Calculated properties

ordered InSe0.5S0.5, atomically thin sheet by GGA-PBEsol -> unit-cell parameter a 3.920 Å, unit cell dimension b 6.783 Å, vertical distance between the top and bottom atoms 5.424 Å